Computed values

When SnGeSi2O8 (C2, #5) ([100] axis strained uniaxially by +0.8%) is calculated with GGA-PBEsol, the electron effective mass is 0.61 m0. When TaNbO5 (Pm, #6) ([001] axis strained uniaxially by +2%) is calculated with DFT-LDA (remark: doubtful), the electron effective mass is 0.64 m0.